First-principles data

According to r²SCAN+rVV10, NaBC in P6_3/mmc, no. 194 has an atomic volume of 9.4 Å³/atom.

At the hybrid DFT (HSE06) level, C29H4 in P-1, no. 2 shows a calculated bandgap of 0.00 eV.

At the rev-vdW-DF2 level, CaBi in Fm-3m, no. 225 shows an atomic volume of 33.9 Å³/atom.

According to DFT (r2SCAN), the (10-11) surface of Mg2ZnN2 in R-3m has an ionization potential of 4.17 eV.